DFT results

We ran DFT-r2SCAN on SiTaZr in No. 139 (remark: metallic, and in good metals electrons carry most of the heat) and found that its Wiedemann–Franz estimate of κ_e at T = 300 K is 40 W m-1 K-1, its K/μ is 2.19, its longitudinal sound velocity is 5.33 km/s, its shear wave velocity is 2.84 km/s, its average speed of sound is 3.17 km/s, its Debye temperature is 359 K and its minimum lattice thermal conductivity κ_min is 0.89 W m-1 K-1.
We ran DFT-r2SCAN on MgRhPt6 in P4/mmm and found that its absorption cross section per unit volume of a small sphere in water from 400 to 700 nm is 13 μm²/μm³ and its absorption cross section per unit volume of a small sphere in water from 700 to 1350 nm is 2.7 μm²/μm³.